Computed values

ZnInGaO4 in R3m, Ir on Ga's site, in the growth that favours it most, with chemical potentials relative to the elements of 0 eV for Ir and -3.27 eV for Ga by r2SCAN with HSE06 band edges (remark: the defect may not keep this charge in a larger cell; not checked against measurements) => E_f(q = -2, E_F = E_VBM) 9.27 eV
gas-phase ion-pair formation e⁻ + SiCl3(OSiMe3) → SiCl2(OSiMe3)⁺ + Cl⁻ + e⁻ by PBE0-D3(BJ)//ωB97X-D3(BJ) (remark: not checked against measurements) => thermochemical threshold at 0 K 8.22 eV
gas-phase reaction TiCl3(SH) → TiCl3 + SH by ωB97M(2)//PBE0-D3(BJ) (remark: not checked against measurements) => bond dissociation enthalpy (BDE) at 298 K 277.9 kJ/mol
gas-phase dissociative electron attachment e⁻ + GeCl2(SMe2) → GeCl(SMe2)⁻ (as loosely held pieces) + Cl by PBE0-D3(BJ)//ωB97X-D3(BJ) (remark: not checked against measurements) => thermochemical threshold at 0 K 3.29 eV